Q: What does HSE06 on r2SCAN geometries give for an In atom (bonded to 5 O; 3.65 Å from the defect) at an O vacancy holding one H (charge +1; as H on metal; the missing O was bonded to 1 In and 2 Ga; nearest metals Ga at 1.8 Å, In at 2.0 Å, Ga at 2.7 Å, Zn at 3.2 Å and In at 3.3 Å) in a-InGaZnO (In:Ga:Zn = 2:1:1) (remark: such values missed their lab check, which had only other elements; a learned potential made the glass)?
A: The quadrupole coupling constant C_Q of ¹¹⁵In is 281 MHz.

Q: What does HSE06 on r2SCAN geometries give for an In atom (bonded to 5 O at 2.02 to 2.38 Å) in low-density non-crystalline InGaZnO₄ (mass density 5.24 g/cm³) (quenched structure 3, no defects) (remark: such values missed their lab check, which had only other elements; a learned potential made the glass)?
A: The quadrupole coupling constant C_Q of ¹¹⁵In is -392 MHz.

Q: What does r2SCAN meta-GGA give for an In atom (bonded to 5 O at 2.07 to 2.34 Å) in amorphous In-Ga-Zn oxide (In:Ga:Zn = 3:1:2) (defect-free, quenched sample 3) (remark: such values missed their lab check, which had only other elements; a learned potential made the glass)?
A: The quadrupole coupling constant C_Q of ¹¹⁵In is -148 MHz and the quadrupolar asymmetry parameter η_Q is 0.45.

Task: estimate the LAK on r2SCAN geometries result for an In atom (with a share of the trapped electrons; neighbours O at 2.20, 2.20, 2.25 and 2.46 Å; nearest metal Zn at 2.85 Å; 3.07 Å from the defect) at interstitial H (charge -1; as a hydroxyl; nearest metals Zn at 2.3 Å, Zn at 2.4 Å, Zn at 2.4 Å, Zn at 2.5 Å and In at 2.8 Å) in amorphous In-Zn oxide (In:Zn = 1:5) (remark: such values missed their lab check, which had only other elements; a learned potential made the glass; it may ionize in a larger cell; metals trap two of the electrons, and in HSE06 such forms are almost never as stable as charge +1; the sign means little, as η is near 1).
Answer: quadrupole coupling constant C_Q of ¹¹⁵In -148 MHz and quadrupolar asymmetry parameter η_Q 0.99

Task: estimate the HSE06 on r2SCAN geometries result for an In atom (bonded to 5 O; 3.70 Å from the defect) at an O vacancy holding one H (charge -1; as H on metal; the missing O was bonded to 1 In and 3 Zn; nearest metals Zn at 1.5 Å, Zn at 2.0 Å, Zn at 2.1 Å, In at 2.1 Å and In at 3.5 Å) in amorphous In-Zn oxide (In:Zn = 1:3) (remark: such values missed their lab check, which had only other elements; a learned potential made the glass; it may ionize in a larger cell; metals trap two of the electrons, and in HSE06 such forms are almost never as stable as charge +1).
Answer: quadrupole coupling constant C_Q of ¹¹⁵In -173 MHz

Task: estimate the HSE06 on r2SCAN geometries result for an In atom (bonded to 5 O at 2.10 to 2.18 Å) in amorphous In-Ga-O with In:Ga = 3:1 (quenched structure 4, no defects) (remark: such values missed their lab check, which had only other elements; a learned potential made the glass).
Answer: quadrupole coupling constant C_Q of ¹¹⁵In 150 MHz

Task: estimate the LAK on r2SCAN geometries result for an In atom (bonded to 6 O; 3.40 Å from the defect) at interstitial H (charge -1; as H on metal; nearest metals In at 1.8 Å, In at 2.1 Å, In at 2.9 Å, In at 2.9 Å and In at 3.2 Å) in a-InGaZnO (In:Ga:Zn = 10:1:1) (remark: such values missed their lab check, which had only other elements; a learned potential made the glass; usually not the lowest form at this charge).
Answer: quadrupole coupling constant C_Q of ¹¹⁵In 159 MHz

Q: What does HSE06 on r2SCAN geometries give for an In atom (bonded to 5 O; 2.58 Å from the defect) at interstitial H (charge -1; as H on metal; nearest metals In at 1.9 Å, In at 1.9 Å, In at 2.6 Å, In at 2.6 Å and In at 3.8 Å) in amorphous In₂O₃ (a-In₂O₃) (remark: such values missed their lab check, which had only other elements; a learned potential made the glass; usually not the lowest form at this charge)?
A: The quadrupole coupling constant C_Q of ¹¹⁵In is 201 MHz.